Simulation summary

Compound, Space group, Method, Result
CsRb2TlCl4, P2/m, r2SCAN+rVV10, first moment of the normalized cesium partial phonon density of states 61 cm-1; first moment of the normalized rubidium partial phonon density of states 75 cm-1; first moment of the normalized thallium partial phonon density of states 38 cm-1; first moment of the normalized chlorine partial phonon density of states 112 cm-1
AgB2O6Sr2, C2/m, DFT (r2SCAN), first moment of the normalized silver partial phonon density of states 152 cm-1; first moment of the normalized strontium partial phonon density of states 129 cm-1; first moment of the normalized boron partial phonon density of states 880 cm-1; first moment of the normalized oxygen partial phonon density of states 451 cm-1
alpha-Br2Sr, -, r2SCAN+rVV10, first moment of the normalized strontium partial phonon density of states 103 cm-1; first moment of the normalized bromine partial phonon density of states 96 cm-1
AlSb3Sr3, Cmce, r2SCAN+rVV10, first moment of the normalized strontium partial phonon density of states 99 cm-1; first moment of the normalized aluminum partial phonon density of states 269 cm-1; first moment of the normalized antimony partial phonon density of states 99 cm-1
FeLaN2, P3_121, DFT (r2SCAN), first moment of the normalized lanthanum partial phonon density of states 125 cm-1; first moment of the normalized iron partial phonon density of states 271 cm-1; first moment of the normalized nitrogen partial phonon density of states 431 cm-1
γ-GeSe4Sr2, -, r2SCAN+rVV10, first moment of the normalized strontium partial phonon density of states 102 cm-1; first moment of the normalized germanium partial phonon density of states 205 cm-1; first moment of the normalized selenium partial phonon density of states 133 cm-1
CrNbSe4S, P21/m, r2SCAN+rVV10, first moment of the normalized chromium partial phonon density of states 213 cm-1; first moment of the normalized niobium partial phonon density of states 202 cm-1; first moment of the normalized selenium partial phonon density of states 152 cm-1; first moment of the normalized sulfur partial phonon density of states 290 cm-1
CaF4Fe, C2/c, r2SCAN+U, first moment of the normalized calcium partial phonon density of states 231 cm-1; first moment of the normalized iron partial phonon density of states 202 cm-1; first moment of the normalized fluorine partial phonon density of states 273 cm-1
O12Sr4TiZr3, P-1, DFT (r2SCAN), first moment of the normalized strontium partial phonon density of states 125 cm-1; first moment of the normalized zirconium partial phonon density of states 233 cm-1; first moment of the normalized titanium partial phonon density of states 289 cm-1; first moment of the normalized oxygen partial phonon density of states 380 cm-1
AgInSeTe, R3m, r2SCAN+rVV10, first moment of the normalized silver partial phonon density of states 88 cm-1; first moment of the normalized indium partial phonon density of states 102 cm-1; first moment of the normalized tellurium partial phonon density of states 113 cm-1; first moment of the normalized selenium partial phonon density of states 123 cm-1
AgCrP2Se6, C2, r2SCAN+rVV10, first moment of the normalized silver partial phonon density of states 56 cm-1; first moment of the normalized chromium partial phonon density of states 213 cm-1; first moment of the normalized phosphorus partial phonon density of states 373 cm-1; first moment of the normalized selenium partial phonon density of states 142 cm-1
F12GeTe2, Pnnm, r2SCAN+rVV10, first moment of the normalized germanium partial phonon density of states 315 cm-1; first moment of the normalized tellurium partial phonon density of states 178 cm-1; first moment of the normalized fluorine partial phonon density of states 317 cm-1
D023-Ga3Zr, -, DFT (r2SCAN), first moment of the normalized zirconium partial phonon density of states 180 cm-1; first moment of the normalized gallium partial phonon density of states 144 cm-1
K2Mn3Te4, Ibam, r2SCAN+rVV10, first moment of the normalized potassium partial phonon density of states 86 cm-1; first moment of the normalized manganese partial phonon density of states 159 cm-1; first moment of the normalized tellurium partial phonon density of states 93 cm-1
Ca3Ni7B2, R-3m, DFT (r2SCAN), phonon band center 246 cm-1; Debye characteristic temperature from the first moment of the phonon spectrum 472 K; widest phononic band gap 189 cm-1; zero-point energy (ZPE) 45.8 meV atom⁻¹; gravimetric heat capacity at constant volume (298 K) 0.472 kJ/(kg K)
As7In8Sb, F-43m, r2SCAN+rVV10, first moment of the normalized indium partial phonon density of states 119 cm-1; first moment of the normalized antimony partial phonon density of states 134 cm-1; first moment of the normalized arsenic partial phonon density of states 170 cm-1
Cu2GeS4Sr, P3_221, DFT (r2SCAN), first moment of the normalized strontium partial phonon density of states 99 cm-1; first moment of the normalized copper partial phonon density of states 115 cm-1; first moment of the normalized germanium partial phonon density of states 209 cm-1; first moment of the normalized sulfur partial phonon density of states 253 cm-1
U2Co3Ge, P63/mmc, DFT (r2SCAN), first moment of the normalized uranium partial phonon density of states 101 cm-1; first moment of the normalized cobalt partial phonon density of states 188 cm-1; first moment of the normalized germanium partial phonon density of states 207 cm-1
double perovskite O6SbSr2Tm, -, DFT (r2SCAN), first moment of the normalized strontium partial phonon density of states 130 cm-1; first moment of the normalized thulium partial phonon density of states 154 cm-1; first moment of the normalized antimony partial phonon density of states 252 cm-1; first moment of the normalized oxygen partial phonon density of states 408 cm-1
CrP2O8, C2/c, DFT (r2SCAN), first moment of the normalized chromium partial phonon density of states 338 cm-1; first moment of the normalized phosphorus partial phonon density of states 616 cm-1; first moment of the normalized oxygen partial phonon density of states 512 cm-1
O8Ru3Ti, Immm, DFT (r2SCAN), phonon band center 392 cm-1; Debye characteristic temperature from the first moment of the phonon spectrum 752 K; widest phononic band gap 9 cm-1; zero-point energy (ZPE) 72.9 meV atom⁻¹; gravimetric heat capacity at constant volume (298 K) 0.459 kJ/(kg K)
AgLaMgTe3, P2_1/m, r2SCAN+rVV10, first moment of the normalized silver partial phonon density of states 90 cm-1; first moment of the normalized lanthanum partial phonon density of states 96 cm-1; first moment of the normalized magnesium partial phonon density of states 173 cm-1; first moment of the normalized tellurium partial phonon density of states 97 cm-1
Ba2InMoO6, I4/mmm, r2SCAN+U, first moment of the normalized barium partial phonon density of states 102 cm-1; first moment of the normalized indium partial phonon density of states 186 cm-1; first moment of the normalized molybdenum partial phonon density of states 259 cm-1; first moment of the normalized oxygen partial phonon density of states 366 cm-1
BaCuLaSe3, Pnma, r2SCAN+rVV10, first moment of the normalized barium partial phonon density of states 85 cm-1; first moment of the normalized lanthanum partial phonon density of states 114 cm-1; first moment of the normalized copper partial phonon density of states 105 cm-1; first moment of the normalized selenium partial phonon density of states 135 cm-1